Simulation summary

DFT (r2SCAN) run on InGaZnO4 (amorphous, quench rate = 3 K/ps), O atom (bonded to 2 Ga and 2 Zn; 3.20 Å from the defect) at an O vacancy (charge 0; the missing O was bonded to 2 In, 1 Ga and 1 Zn; nearest metals Zn at 1.5 Å, In at 1.9 Å, Ga at 2.1 Å, In at 3.0 Å and Ga at 3.6 Å) (remark: not checked against measurements; a learned potential made the glass; includes a lasting rearrangement of the glass; with the core hole its sign may differ) finished: O 1s binding energy shift in the initial-state approximation, relative to the O mean in the pristine film = 0.85 eV, O 1s BE shift (initial state only, same atom, defective minus pristine) = 0.24 eV
DFT (r2SCAN) run on amorphous phase of In-Ga-Zn-O with 2:1:1 cation stoichiometry, O atom (bonded to 1 In, 1 Ga and 1 Zn; to 2 In, 1 Ga and 1 Zn without the defect; 3.46 Å from the defect) at an O vacancy (charge +2; the missing O was bonded to 3 In and 1 Zn; nearest metals In at 2.4 Å, Zn at 2.5 Å, In at 2.6 Å, In at 2.6 Å and In at 3.4 Å) (remark: not checked against measurements; a learned potential made the glass; without the cell's charged background, about 0.2 eV higher per unit of positive charge; with the core hole its sign may differ) finished: O 1s binding energy shift in the initial-state approximation, relative to the O mean in the pristine film = 0.30 eV, O 1s BE shift (initial state only, same atom, defective minus pristine) = -0.43 eV
DFT (r2SCAN) run on amorphous In-Ga oxide (In:Ga = 3:1), O atom (bonded to 1 In and 2 Ga; 3.38 Å from the defect) at interstitial H (charge +1; as a hydroxyl; nearest metals In at 2.6 Å, In at 2.7 Å, In at 2.8 Å, Ga at 2.9 Å and In at 3.5 Å) (remark: not checked against measurements; a learned potential made the glass; without the cell's charged background, about 0.2 eV higher per unit of positive charge; with the core hole its sign may differ) finished: O 1s binding energy shift in the initial-state approximation, relative to the O mean in the pristine film = 0.15 eV, O 1s BE shift (initial state only, same atom, defective minus pristine) = 0.04 eV
DFT (r2SCAN) run on amorphous phase of In-Ga-Zn-O with 2:1:3 cation stoichiometry, O atom (bonded to 4 In; 3.26 Å from the defect) at interstitial H (charge -1; as H on metal; nearest metals Zn at 1.7 Å, In at 2.0 Å, Zn at 3.0 Å, In at 3.0 Å and Zn at 3.5 Å) (remark: not checked against measurements; a learned potential made the glass; usually not the lowest form at this charge; without the cell's charged background, about 0.2 eV higher per unit of positive charge; with the core hole its sign may differ) finished: O 1s binding energy shift in the initial-state approximation, relative to the O mean in the pristine film = 0.05 eV, O 1s BE shift (initial state only, same atom, defective minus pristine) = -0.02 eV
DFT (r2SCAN) run on amorphous phase of In-Ga-Zn-O with 4:2:3 cation stoichiometry, O atom (bonded to 1 In, 2 Ga and 1 Zn; to 1 In and 2 Ga without the defect; 3.50 Å from the defect) at interstitial H (charge +1; as a hydroxyl; nearest metals Zn at 2.5 Å, Zn at 2.5 Å, In at 2.5 Å, Ga at 2.8 Å and Ga at 2.8 Å) (remark: not checked against measurements; a learned potential made the glass; without the cell's charged background, about 0.2 eV higher per unit of positive charge; with the core hole its sign may differ) finished: O 1s binding energy shift in the initial-state approximation, relative to the O mean in the pristine film = 0.17 eV, O 1s BE shift (initial state only, same atom, defective minus pristine) = 0.62 eV
DFT (r2SCAN) run on amorphous phase of In-Ga-Zn-O with 2:1:2 cation stoichiometry, O atom (of a hydroxyl; neighbours Zn at 1.92 Å (which has 4 O), In at 2.18 Å (5 O); H at 0.990 Å; 0.99 Å from the defect) at interstitial H (charge +1; as a hydroxyl; nearest metals Zn at 2.4 Å, In at 2.5 Å, Ga at 2.5 Å, Ga at 2.5 Å and Zn at 2.6 Å) (remark: not checked against measurements; a learned potential made the glass; without the cell's charged background, about 0.2 eV higher per unit of positive charge; with the core hole its sign may differ) finished: O 1s binding energy shift in the initial-state approximation, relative to the O mean in the pristine film = 0.88 eV, O 1s BE shift (initial state only, same atom, defective minus pristine) = 0.96 eV
DFT (r2SCAN) run on amorphous oxide of Ga and Zn in the atomic ratio 1:5, O atom (neighbours Ga at 1.87 Å (which has 4 O), Zn at 2.00 Å (4 O), Zn at 2.06 Å (3 O), Zn at 2.08 Å (4 O)), defect-free, melt-quenched sample 1 (remark: not checked against measurements; a learned potential made the glass) finished: O 1s binding energy shift in the initial-state approximation, relative to the O mean in the pristine film = 0.35 eV
DFT (r2SCAN) run on amorphous oxide of In and Ga in the atomic ratio 1:1, O atom (bonded to 2 In and 2 Ga; 3.17 Å from the defect) at an O vacancy (charge 0; the missing O was bonded to 3 In and 1 Ga; nearest metals Ga at 1.8 Å, In at 1.8 Å, In at 2.2 Å, In at 2.5 Å and Ga at 3.3 Å) (remark: not checked against measurements; a learned potential made the glass; with the core hole its sign may differ) finished: O 1s binding energy shift in the initial-state approximation, relative to the O mean in the pristine film = 0.26 eV, O 1s BE shift (initial state only, same atom, defective minus pristine) = 0.12 eV